DFT results

Q: What does r2SCAN+U+rVV10 give for WF$_3$ (space group Pnma, no. 62)?
A: The ΔE$_f$ is -2.49 eV per atom.

Task: estimate the r2SCAN+rVV10 result for Mg$_3$Be$_2$Te$_5$ (space group P2$_1$, no. 4).
Answer: computed energy gap 2.99 eV

Q: What does r2SCAN+U give for MgMn(CO$_3$)$_2$ (space group R$\bar{3}$, no. 148)?
A: The largest local moment is 4.32 μ_B, the saturation magnetic polarisation J$_s$ is 0.00 T and the energy by which FM order is favored over the best competing order is -1 meV per magnetic atom.

Q: What does BEEF-vdW give for LiBaCl3 (space group Ama2)?
A: The volume is 27.3 Å^3/atom.

Task: estimate the r2SCAN result for RbKFe$_4$S$_6$ (space group Amm2, no. 38).
Answer: volume 23.6 Å^3/atom

Q: What does HSE06 give for KCuS (space group Pnma, no. 62)?
A: The computed energy gap is 2.60 eV.

Task: estimate the r2SCAN result for SrCuSb (space group P6$_3$/mmc, no. 194).
Answer: computed minimum vertical gap between the valence and conduction bands 0.79 eV

Q: What does r2SCAN give for Li$_2$AgLuCl$_6$ (space group P312, no. 149)?
A: The total magnetic moment per atom is 0.00 Bohr magnetons per atom.